Zn4Be6Ge3Si7N20 (P21); HSE06; theoretical direct band gap 5.30 eV; ρ_calc 4.48 g/cc; E_compound − E_competing phases 33 meV/atom
triclinic Ga5Al3TiO14 (P1), (01-2) surface plane; PBEsol; γ_surf 1.20 J m-2
orthorhombic Li2ZnGeS4 (Pmn2_1); r2SCAN; formation energy per atom -1.03 eV atom⁻¹
orthorhombic Cs2WO4 (Pnma), start: r²SCAN; G0W0 from r²SCAN; minimum over k of Ec(k) − Ev(k) in r2SCAN-based G0W0 7.47 eV; r2SCAN-based G0W0 direct–fundamental gap difference 0.00 eV
orthorhombic CaAl4O7 (Cmcm); r2SCAN; shear modulus G 126 GPa; E-modulus 312 GPa
Zr30In4BCBi18 (P31m), (0001) surface; r2SCAN; γ_surf 1.01 J m-2
GdAg24InAl6F48 (P1); r2SCAN (remark: the magnetic order is undecided); maximum local magnetic moment 6.85 Bohr magnetons; Js 0.08 T; energy gain of the FM state over the most stable alternative spin configuration 0.0 meV per magnetic atom
tetragonal RhTaO4 (I4_1md); HSE06; theoretical bandgap 2.75 eV
cubic Y4Ir3 (I-43d), (100) surface plane; r2SCAN; γ_surf 1.30 J m-2
hexagonal Ba3AgRu2O9 (P6_3/mmc); r2SCAN; formation energy per atom -1.91 eV atom⁻¹
NaFe6Co8Sb2 (P4/mmm); r2SCAN (remark: the magnetic order is undecided); maximum local magnetic moment 3.06 Bohr magnetons; Js 1.48 T; abs(P(EF)) 36 %; energy gain of the FM state over the most stable alternative spin configuration 0.0 meV per magnetic atom
trigonal Ca2VO3 (P-3m1); HSE06; theoretical direct band gap 3.15 eV; ρ_calc 4.04 g/cc; E_compound − E_competing phases 19 meV/atom
tetragonal La2Sn (I4/mmm), (001) surface plane; r²SCAN+rVV10; work function Φ 3.04 eV
tetragonal Hf18Si19 (P-4m2); r2SCAN; V/N 17.0 Å^3/atom
hexagonal CsLi3Ba4Sb3 (P-6m2), (0001) surface plane; r²SCAN+rVV10; work function Φ 1.75 eV
tetragonal Cu2CdGe5S12 (I-4), (103) surface plane; r2SCAN (remark: may be polar); γ_surf 0.49 J m-2
trigonal Ge2As2Te5 (P-3m1); r²SCAN+D4; net magnetization 0.00 μ_B/atom
tetragonal Sc9Bi5O5 (P4/n), compare: mixture; RPBE; GGA-RPBE atomic volume 20.57 Å^3/atom; energy of formation E_f at the RPBE level -1.805 eV atom⁻¹
Li4Zn3S5 (I-4m2); r2SCAN; net magnetization 0.00 μ_B/atom
triclinic Sr2CoCrO8 (P-1); r2SCAN; theoretical bandgap 0.08 eV
AgTaWS4 (Cmcm); HSE06; theoretical bandgap 0.75 eV
orthorhombic Nb3VCo2Ni2Sn4 (Cmm2), interstitial hydrogen (H_i); r2SCAN; change in the cell's net magnetic moment due to a single hydrogen interstitial 0.99 Bohr magnetons
RbBiS2 (R-3m); r²SCAN+rVV10; V/N 28.4 Å^3/atom
hexagonal Mo2Ru2N (P6_3/mmc), (0001) surface plane, slab: large; r2SCAN; E_ads(N) from r2SCAN -1.20 eV; E_ads(O) from r2SCAN -0.58 eV; nitrogen adsorption energy minus oxygen adsorption energy with the r2SCAN meta-GGA functional -0.62 eV
cubic Zr3In (Pm-3n); r2SCAN; ρ_calc 7.18 g/cc; E_compound − E_competing phases 15 meV/atom; cohesive energy 5.15 eV atom⁻¹; total density of states (TDOS) at EF 1.06 per eV per atom
Zr5Pb3O (P63/mcm), (0001) surface; r2SCAN; γ_surf 1.14 J m-2
tetragonal Sr4PbO5 (I4/m); HSE06; theoretical bandgap 3.46 eV
monoclinic Ca2FeNbO6 (P2_1/c); r²SCAN+U; bulk elastic modulus 175 GPa
hexagonal GdO (P6_3/mmc); r²SCAN+rVV10; shear modulus G 93 GPa; E-modulus 230 GPa
tetragonal Ru7RhGe12 (P-4); r2SCAN; net magnetization 0.00 μ_B/atom
tetragonal Cs2Mg25Te26 (P-4m2); r²SCAN+rVV10; formation energy per atom -1.04 eV atom⁻¹
monoclinic Ca2Al6O11 (C2/m); r2SCAN; net magnetization 0.00 μ_B/atom